Calculations on a free-standing ZrO2 slab (parent phase: polar orthorhombic Pca21, orientation: (011), cation layers: 8) (polarization axis c, -3% applied biaxial strain, adsorbate-free, faces identified by their as-cleaved polarity) with HSE06 on r2SCAN+rVV10 geometries (remark: not checked against measurements; the film left that phase as it relaxed, and what it became depends on the search; the k-mesh can miss a band edge) yield an ionisation energy of the positively polarised face of 6.65 eV, an ionization energy of the negative polar surface of 6.63 eV, an electron affinity (EA) on the face with positive polarisation charge of 1.68 eV, an electron affinity of the negative polar surface of 1.66 eV and a theoretical band gap E_g (counting any surface states) of 4.97 eV. Calculations on a free-standing (101) film of 6 cation layers cut from polar orthorhombic (Pca21) HfO2 (polar axis c, bare) with one-shot HSE06 on r2SCAN+rVV10 orbitals and geometries (remark: this method missed its lab check; it may have no barrier to the lower form; only metastable; the k-mesh can miss a band edge) yield an ionization energy from the bulk VBM at the positive polar surface of 6.44 eV and an ionization energy from the bulk VBM at the negative polar surface of 8.53 eV. With HSE06 on r2SCAN+rVV10 geometries, we obtain for a free-standing Hf0.5Zr0.5O2 slab (parent phase: polar orthorhombic Pca21, orientation: (011), cation layers: 4) (P ∥ c, alternating Hf/Zr planes, unpassivated) (remark: this method missed its lab check; it may have no barrier to the lower form; only metastable; the k-mesh can miss a band edge) an ionization energy from the bulk VBM at the positive polar surface of 6.95 eV and an ionization energy from the bulk VBM at the negative polar surface of 7.49 eV.